Simulation summary

According to PBEsol ΔSCF on r²SCAN+rVV10 geometries, a surface N atom (bonded to 2 H and Si, and to B of the adsorbate; donating 2 H bonds to N; 0.1 Å below the adsorbate-free surface's top heavy atom) beside intact adsorbed BCl3 on β-Si3N4(0001) surface with 6.0 NH2 and 6.0 NH groups per nm² (0.67 nm⁻² coverage) (remark: its lab check passed, but had no case like this) has a core-level N 1s binding energy (from the vacuum level of the adsorbate-free surface, calibrated to one measured line) of 403.43 eV and a core-level N 1s binding-energy shift (relative to the substrate's own line) of 2.88 eV.
According to r²SCAN ΔSCF on r²SCAN+rVV10 geometries, an N atom (in C12H34N4Zr; bonded to H, 2 C and Zr) of reacted Zr(NEtMe)4 (turned into C12H34N4Zr (with H2 from the slab, on O)) on amorphous SiO2 with 4.1 OH per nm² (coverage 0.69 per nm²) (remark: its lab check passed, but had no case like this; one small patch, and a learned potential made the glass; the surface is metastable, as it has a lower form; other products may be lower) has a core-level N 1s binding energy (from the vacuum level of the adsorbate-free surface, calibrated to one measured line) of 406.04 eV.